DFT results

the reaction MoO((CH3)3CN)* → MoO* + (CH3)3CN* on Mo(321) was studied in rev-vdW-DF2 (remark: this method puts whole depositions too far uphill), where its ΔE_rxn (species adsorbed separately) equals 0.03 eV.
Within r2SCAN+rVV10//rev-vdW-DF2, the dissociation of adsorbed OH into adsorbed H and O on Ru(0001) (remark: not checked against measurements) is found to have a ΔE_rxn (species adsorbed separately) of -0.81 eV.